Computed values

Task: estimate the r2SCAN meta-GGA result for CaCu2O2 in I41/amd.
Answer: effective mass of electrons 0.27 m0

Task: estimate the r²SCAN+rVV10 result for cubic K₂AgPBr₆ in Fm3̄m.
Answer: effective mass of electrons 0.26 m0

Task: estimate the r2SCAN meta-GGA result for cubic SrGeO₃ (strontium metagermanate) in Pm3̄m.
Answer: effective mass of electrons 0.19 m0

Q: What does r²SCAN+D4 give for SbSBr in Pmmn?
A: The effective mass of electrons is 0.12 m0.

Q: What does r2SCAN meta-GGA give for cubic Ba₂HfSnO₆ in Fm3̄m?
A: The effective mass of electrons is 0.39 m0.

Q: What does r2SCAN meta-GGA give for rhombohedral LuAgSe₂ in R3̄m?
A: The effective mass of electrons is 0.85 m0.

Task: estimate the r²SCAN+rVV10 result for rhombohedral Mg₂BiI in R3̄m.
Answer: effective mass of electrons 0.35 m0

Task: estimate the r²SCAN+rVV10 result for orthorhombic CsSb₂I₅Cl₂ in Fmm2.
Answer: effective mass of electrons 0.27 m0

Q: What does r2SCAN meta-GGA give for defect chalcopyrite HgAl2Se4 in I-4?
A: The effective mass of electrons is 0.21 m0.

Task: estimate the r2SCAN meta-GGA result for rhombohedral Hg₇As₆O₁₈ in R32.
Answer: effective mass of electrons 0.21 m0

Task: estimate the r²SCAN+rVV10 result for orthorhombic BaYCuSe₃ in Cmcm.
Answer: effective mass of electrons 0.58 m0

Q: What does r2SCAN meta-GGA give for tetragonal CaY₂O₃Te in P4₂/mnm?
A: The effective mass of electrons is 1.99 m0.

Q: What does r²SCAN+rVV10 give for tetragonal NaMnSb in P4/nmm?
A: The effective mass of electrons is 1.17 m0.

Q: What does r²SCAN+rVV10 give for tetragonal KCrTe in P4/nmm?
A: The effective mass of electrons is 0.19 m0.

Task: estimate the r2SCAN meta-GGA result for monoclinic FePS in P2₁/c.
Answer: effective mass of electrons 2.02 m0

Q: What does r2SCAN meta-GGA give for rhombohedral MgGeO₃ (magnesium metagermanate) in R3̄c?
A: The effective mass of electrons is 0.40 m0.